DFT results

Formula	Space group	System	Method	Remark	Result
ferroelectric orthorhombic HfO2	-	complex formed by a Si-on-Hf substitution and a Si-on-Hf substitution, lowest-energy structure taken separately for each charge	HSE	not checked against measurements	formation energy relative to the unstrained crystal at -1.5% hydrostatic volume strain, defect charge 0 -192 meV; formation energy relative to the unstrained crystal at +1.5% hydrostatic volume strain, defect charge 0 151 meV; change in defect formation energy at -2% biaxial strain in the (001) plane for charge state 0 -146 meV; change in defect formation energy at +2% biaxial strain in the (001) plane for charge state 0 -213 meV; formation energy change ΔE_form of the defect in charge state 0 (uniaxial stress ∥ [100], -1% strain) 113 meV; formation energy change ΔE_form of the defect in charge state 0 (uniaxial stress ∥ [100], +1% strain) -149 meV
monoclinic ZrO2	P21/c	Cd-on-Zr substitution, lowest-energy structure taken separately for each charge	HSE	not checked against measurements	formation energy relative to the unstrained crystal at -1.5% hydrostatic volume strain, defect charge 0 134 meV; formation energy relative to the unstrained crystal at +1.5% hydrostatic volume strain, defect charge 0 -125 meV; change in defect formation energy at -2% biaxial strain in the (001) plane for charge state 0 307 meV; change in defect formation energy at +2% biaxial strain in the (001) plane for charge state 0 -346 meV; formation energy change ΔE_form of the defect in charge state 0 (uniaxial stress ∥ [100], -1% strain) 73 meV; formation energy change ΔE_form of the defect in charge state 0 (uniaxial stress ∥ [100], +1% strain) -74 meV
hexagonal GaN	-	complex formed by an O-on-N substitution and an interstitial F atom, lowest-energy structure taken separately for each charge	HSE	not checked against measurements	formation energy relative to the unstrained crystal at -1.5% hydrostatic volume strain, defect charge 0 166 meV; formation energy relative to the unstrained crystal at +1.5% hydrostatic volume strain, defect charge 0 -163 meV; change in defect formation energy at -2% biaxial strain in the (001) plane for charge state 0 159 meV; formation energy change ΔE_form of the defect in charge state 0 (uniaxial stress ∥ [100], -1% strain) 28 meV; formation energy change ΔE_form of the defect in charge state 0 (uniaxial stress ∥ [100], +1% strain) -29 meV
diamond cubic Si	Fd-3m	C on Si's site next to Ga on Si's site, in its lowest form at each charge	HSE	-	ΔEf (q = -1, EF = E_VBM) at a hydrostatic volume change ΔV/V0 = -1.5% -203 meV; ΔEf (q = -1, EF = E_VBM) at a hydrostatic volume change ΔV/V0 = +1.5% 193 meV; formation energy shift for q = -1 at EF = EV under -2% in-plane biaxial strain on (001), energetically preferred orientation -445 meV; formation energy shift for q = -1 at EF = EV under +2% in-plane biaxial strain on (001), energetically preferred orientation 148 meV; ΔE_form (-1% strain, uniaxial stress ∥ [110], q = -1, EF at VBM, most stable orientation) -158 meV; ΔE_form (+1% strain, uniaxial stress ∥ [110], q = -1, EF at VBM, most stable orientation) 32 meV